DFT results

Calculations on the gas-phase ion-pair formation e⁻ + SbMe2Ph → SbMePh⁺ + CH3⁻ + e⁻ with PBE0-D3(BJ)//ωB97X-D3(BJ) (remark: not checked against measurements) yield a reaction threshold energy from thermochemistry at 0 K of 9.50 eV.